Formula, Symmetry, Method, Result
monoclinic Cu₂SiS₃, -, DFT-r2SCAN, stiffness coefficient c46 12.7 GPa
NiPtTe₄, P2/m, r2SCAN+rVV10, stiffness coefficient c44 51.2 GPa; stiffness coefficient c55 23.9 GPa; stiffness coefficient c66 24.4 GPa; stiffness coefficient c15 2.4 GPa; stiffness coefficient c25 -13.6 GPa; stiffness coefficient c35 15.6 GPa
BaIr₂Ga₃, Cmcm, DFT-r2SCAN, stiffness coefficient c11 143 GPa; stiffness coefficient c12 93.1 GPa; stiffness coefficient c13 56.1 GPa; stiffness coefficient c22 169 GPa; stiffness coefficient c23 89.8 GPa; stiffness coefficient c33 253 GPa
HoWC₂, Pnma, DFT-r2SCAN, stiffness coefficient c44 127 GPa; stiffness coefficient c55 143 GPa; stiffness coefficient c66 131 GPa
ZnIrF₆, R-3, DFT-r2SCAN, stiffness coefficient c15 2.7 GPa
SrCa₅Pd₆, Immm, DFT-r2SCAN, stiffness coefficient c44 23.5 GPa; stiffness coefficient c55 19.6 GPa; stiffness coefficient c66 23.9 GPa
C₁₄H₁₆N₂O₈Zn, P-1, r2SCAN+rVV10, stiffness coefficient c44 13.4 GPa; stiffness coefficient c55 11.7 GPa; stiffness coefficient c66 14.7 GPa; stiffness coefficient c14 -4.8 GPa; stiffness coefficient c15 5.7 GPa; stiffness coefficient c16 -13.7 GPa
SrAu2Al2, P4/nmm, DFT-r2SCAN, stiffness coefficient c11 132 GPa; stiffness coefficient c12 39.9 GPa; stiffness coefficient c13 70.2 GPa; stiffness coefficient c33 115 GPa; stiffness coefficient c44 32.8 GPa; stiffness coefficient c66 24.1 GPa
CaGaAl, Pnma, DFT-r2SCAN, stiffness coefficient c44 49.6 GPa; stiffness coefficient c55 42.7 GPa; stiffness coefficient c66 42.6 GPa
MgRhPt, Imma, DFT-r2SCAN, stiffness coefficient c44 102 GPa; stiffness coefficient c55 98.5 GPa; stiffness coefficient c66 52.9 GPa
PNF₂, Cmc2₁, r2SCAN+rVV10, stiffness coefficient c11 31.0 GPa; stiffness coefficient c12 3.0 GPa; stiffness coefficient c13 8.7 GPa; stiffness coefficient c22 28.4 GPa; stiffness coefficient c23 11.3 GPa; stiffness coefficient c33 75.8 GPa
Ti₃Cu₂O, P4₁32, DFT-r2SCAN, stiffness coefficient c11 260 GPa; stiffness coefficient c12 116 GPa; stiffness coefficient c44 105 GPa
Ag₂SiTe₃, P2₁/c, r2SCAN+rVV10, stiffness coefficient c11 60.9 GPa; stiffness coefficient c12 20.8 GPa; stiffness coefficient c13 24.2 GPa; stiffness coefficient c22 60.1 GPa; stiffness coefficient c23 25.8 GPa; stiffness coefficient c33 51.9 GPa
TmMoO₄F, P2₁/c, DFT-r2SCAN, stiffness coefficient c11 165 GPa; stiffness coefficient c12 70.7 GPa; stiffness coefficient c13 67.1 GPa; stiffness coefficient c22 156 GPa; stiffness coefficient c23 66.5 GPa; stiffness coefficient c33 170 GPa
KSbO₂, C2/c, DFT-r2SCAN, stiffness coefficient c44 16.1 GPa; stiffness coefficient c55 42.3 GPa; stiffness coefficient c66 16.2 GPa; stiffness coefficient c15 -8.1 GPa; stiffness coefficient c25 1.1 GPa; stiffness coefficient c35 -10.9 GPa
Ti₅Ru₆Sb, Immm, DFT-r2SCAN, stiffness coefficient c11 390 GPa; stiffness coefficient c12 134 GPa; stiffness coefficient c13 170 GPa; stiffness coefficient c22 426 GPa; stiffness coefficient c23 132 GPa; stiffness coefficient c33 387 GPa
C₇H₁₃NO₂, P-1, r2SCAN+rVV10, stiffness coefficient c44 10.7 GPa; stiffness coefficient c55 8.1 GPa; stiffness coefficient c66 7.5 GPa; stiffness coefficient c14 -4.0 GPa; stiffness coefficient c15 -4.3 GPa; stiffness coefficient c16 -2.5 GPa
BaZnSn₂F₈, P-1, r2SCAN+rVV10, stiffness coefficient c45 -0.8 GPa; stiffness coefficient c46 -0.2 GPa; stiffness coefficient c56 -2.9 GPa
Ca₂IrPd₃Si₄, P-4m2, DFT-r2SCAN, stiffness coefficient c11 187 GPa; stiffness coefficient c12 71.7 GPa; stiffness coefficient c13 105 GPa; stiffness coefficient c33 184 GPa; stiffness coefficient c44 56.6 GPa; stiffness coefficient c66 57.3 GPa
C₁₂H₁₆CaN₁₂O₁₆Rb₂, C2/m, r2SCAN+rVV10, stiffness coefficient c46 3.2 GPa
Ba₂CuSi₂O₇, P-42₁m, DFT-r2SCAN, stiffness coefficient c11 166 GPa; stiffness coefficient c12 77.3 GPa; stiffness coefficient c13 62.5 GPa; stiffness coefficient c33 120 GPa; stiffness coefficient c44 39.3 GPa; stiffness coefficient c66 56.1 GPa
MgPd₈Ga₂, C2/m, DFT-r2SCAN, stiffness coefficient c44 53.4 GPa; stiffness coefficient c55 24.9 GPa; stiffness coefficient c66 68.1 GPa; stiffness coefficient c15 -14.7 GPa; stiffness coefficient c25 15.0 GPa; stiffness coefficient c35 9.2 GPa
Bi₅Ru₂O₁₂, C2/m, DFT-r2SCAN, stiffness coefficient c46 4.6 GPa
AgZn₆Al₅, C2/m, DFT-r2SCAN, stiffness coefficient c46 -15.1 GPa